First-principles data

Crystal, Symmetry, Case, Functional, Remark, Result
MgZn5S3Se3, P3m1, +1.2% biaxial strain in the (0001) plane, r²SCAN, -, lowest optical phonon at the zone centre (negative if imaginary) 33.55 cm⁻¹; mean electronic relative permittivity 5.512; long-wavelength refractive index (mean over directions) 2.348; birefringence (extraordinary less ordinary index) -0.029
magnesium gallium bismuth oxide (Mg2GaBiO6), R3, -1.5% biaxial strain in the (10-10) plane, HSE06, -, computed band gap 2.95 eV
KS, P-6m2, -, LDA, -, volume 27.7 Å³ per atom
Cu2CdSnSe2Te2, Fmm2, -, PET-OMAD-S (machine-learned potential), -, shear modulus (Hill average) 18.46 GPa; Young's modulus (Hill average) 49.70 GPa; Poisson's ratio (Hill average) 0.346; longitudinal speed of sound in a polycrystal 3.615 km/s; transverse speed of sound in a polycrystal 1.754 km/s; elastic Debye temperature 196.4 K
indium gallium zinc oxide (InGaZnO4), R3m, -3% uniaxial strain along [11-20], HSE06, -, volume 11.5 Å³ per atom
Ru2RhAl3, Cmmm, -, HISS+SOC, -, volume 13.0 Å³ per atom
Zr2SSeTe2, P3m1, -, optB88-vdW, -, volume 27.8 Å³ per atom
Hf2PtS5Se, P3m1, -, HSE06+D3(BJ), -, volume 20.3 Å³ per atom
Mg-Zr-Ga compound MgZrGa2, P4/mmm, -, SOGGA, -, computed band gap 0.00 eV
InGa5NPSb4, Pmm2, -, PBEsol, without LO-TO splitting, top optical phonon 568 cm⁻¹
Mo2SiGe3, Amm2, -, r2SCAN-L, -, energy of formation -0.09 eV per atom
W-Co-Ru compound W2CoRu5, I4/mmm, -, PET-OMat-S (machine-learned potential), -, bulk modulus 289 GPa
Cd2SnPbGe2P2As2, P1, +1.6% biaxial strain in the (100) plane, HSE06, -, "energy relative to the unstrained cell 3.714 meV/atom; mean in-plane stress, positive in tension 1.449 GPa"
calcium scandium nickel arsenide (CaScNi2As2), P-3m1, on the lattice of CaYNi2As2, HSE06, -, computed band gap 0.00 eV
calcium molybdenum oxide (CaMo2O4), I4_1/amd, +1.2% uniaxial strain along [100], HSE06, -, volume 12.2 Å³ per atom
V4C2SSe, P-6m2, -, PBEsol, without LO-TO splitting, top optical phonon 680 cm⁻¹
Ni-Zn-Al compound Ni3Zn3Al, R-3m, -, HISS, doubtful, density of states within about 0.2 eV of the Fermi level 0.241 states/eV per atom
NbIr2, Cmcm, -, r²SCAN, -, "density of states within about 0.2 eV of the Fermi level 0.697 states/eV per atom; Drude plasma energy (mean over directions) 4.233 eV; resistivity times mean free path, ρλ (mean over directions) 11.81 10⁻¹⁶ Ω m²"
scandium indium nitride (Sc2InN3), Immm, -, HSE06, -, computed band gap 2.26 eV
LaSiAl, P63/mmc, -, PBEsol, -, volume 22.3 Å³ per atom
HfZr4TiSn2, C2/m, -, r²SCAN, -, energy of formation -0.34 eV per atom
barium cadmium silver germanide (BaCdAgGe2), I-4m2, -, PET-OMAD-S (machine-learned potential), -, energy of formation -0.39 eV per atom
cesium magnesium gold telluride (CsMgAuTe2), Cmme, -, r²SCAN, -, mean electronic relative permittivity 5.078; long-wavelength refractive index (mean over directions) 2.253
VNbMoP3, R3, +0.8% biaxial strain in the (0001) plane, HSE06, -, "density of states within about 0.2 eV of the Fermi level 0.399 states/eV per atom; energy relative to the unstrained cell 1.562 meV/atom; mean in-plane stress, positive in tension 2.357 GPa"